Calculated properties

At the r2SCAN level, Re on Ta's site in amorphous Ta4N (mean over sites) (remark: not checked against measurements; a learned potential made the glass) shows a substitution energy (against bulk Re and bulk Ta) of 0.30 eV. At the rev-vdW-DF2 level, subsurface interstitial O under the Co/Si-terminated CoSi(100) surface (the most weakly bound atom of an adsorbed layer of 5.1 O atoms/nm² (4 per cell), with the others left on the surface, most stable site 2.15 to 4.3 Å deep) shows a vibrational frequency of O in the fixed host (lowest of three modes) of 467 cm⁻¹, a vibrational frequency of O in the fixed host (middle of three modes) of 582 cm⁻¹ and a vibrational frequency of O in the fixed host (highest of three modes) of 602 cm⁻¹. According to PBEsol ΔSCF on r2SCAN+rVV10 geometries, a C atom (in C8H18N2Ni; bonded to 2 N and C) of the adsorbed product of the step Si-H* + Ni(iPr-amd)2 → Si-Ni(iPr-amd)* + HiPr-amd (iPr-amd = N,N'-diisopropylacetamidinato) on H-terminated Si(100)-(2×1) (one H per dimer atom) (θ = 0.85 nm⁻²) (remark: its lab check passed, but had no case like this; the product may have lower forms; less sure, as electrons probably drifted into a level that the hole pulls down) has a core-level C 1s binding energy (from the vacuum level of the adsorbate-free surface, calibrated to one measured line) of 291.13 eV. At the r2SCAN+rVV10 level, an F atom (bonded to N of the surface) of reacted SF6 (split into F3S (on N), F (on N) and 2 × F (on Ga)) on GaN(10-10) (clean surface) (θ = 1.01 nm⁻²) (remark: other products may be lower) shows a bond length F-N (to the surface) of 1.47 Å and a height above the adsorbate-free surface's top heavy atom of 1.2 Å. According to HSE06, Br substituting for N in ordered Sc0.125Al0.875N (Cm) (ordered compound, not a random alloy, Wyckoff site 2a, 4 × Al at d_avg = 1.94 Å) has a highest stable charge of 2 e. At the HSE06 ΔSCF level, an O atom (bonded to 3 Al at 1.79 to 1.84 Å; 5.2 Å from the defect's centre; 3.1 Å into the amorphous Al2O3 from the interface at the Ga face (0001) of GaN) at an O vacancy (charge +2; 1.1 Å into the amorphous Al2O3 from the interface at the Ga face (0001) of GaN) in a stack of Al2O3/GaN(0001) (remark: atoms' shifts narrowly missed their lab check; one small model of the interface; the glass has partly ordered; includes a wider rearrangement of the stack) shows a core-level O 1s binding-energy shift (relative to the mean line inside the amorphous Al2O3 without the defect) of 0.60 eV. At the optB88-vdW//rev-vdW-DF2 level, the reaction TiCl4(g) + 5/2 SiH3N(CH3)2(g) → TiSi2(s) + 5/2 CH3NCH2(g) + 1/2 SiCl2(g) + 7/2 H2(g) + 3 HCl(g) (remark: this method missed its lab check, putting depositions too far uphill) shows an electronic reaction energy of 6.92 eV, a reaction free energy with each gas at 1 bar (200 °C) of 2.74 eV, a reaction free energy with each gas at 1 bar (300 °C) of 2.00 eV and a reaction free energy with each gas at 1 bar (400 °C) of 1.24 eV. According to PBEsol on r2SCAN geometries, one impact of a neutral 5 eV H atom on restructured amorphous Si3N4 with fluorine and NH (normal-incidence trajectory, lateral offset 1.77 Å from H (0.7 Å above top) and 1.30 Å from N (at top), T = 0 K, evaluated when the force on the projectile is greatest) (remark: not checked against measurements; one trajectory, not a mean; a learned potential made the glass) has a potential energy (relative to the slab at rest and the projectile far away) of 3.08 eV.